DFT results

Formula & System & Method & Shortest B–N bond length at the defect [Å] & Total spin moment m_spin [μ_B] \\
\hline
w-AlN & B(Al)-V(Al) pair, C1 geometry, q = -1 & r2SCAN & 1.586 & 2 \\